Calculated properties

At the optB86b-vdW level, a bilayer of SnSSe (Se-Sn-S from the bottom) on SnSSe (S-Sn-Se from the bottom) sliding from AbC AcB to AbC BaC stacking (stacking notation starts at the bottom, capitals mark anions) (remark: the same calculation in r2SCAN+rVV10 missed its lab check; sensitive to the choice of valence shells) shows a shear domain wall width (Frenkel-Kontorova model) of 3.30 nm. At the optB86b-vdW level, a bilayer of GaSe-type Ga2SeTe (Te-Ga-Ga-Se from the bottom) on GaSe-type Ga2SeTe (Se-Ga-Ga-Te from the bottom) sliding from AbbA BccB to AbbA CaaC stacking (sites lettered from the bottom, anions in capitals) (remark: the same calculation in r2SCAN+rVV10 missed its lab check; sensitive to the choice of valence shells) shows a shear domain wall width (Frenkel-Kontorova model) of 3.92 nm. According to r2SCAN+rVV10, a 0°-aligned GaSe bilayer with one layer shifting laterally from AbbA BccB to AbbA CaaC registry (P⊥ = 8 GPa, sites bottom → top, anions uppercase) (remark: this method missed its lab check) has a shear domain wall width (Frenkel-Kontorova model) of 1.89 nm.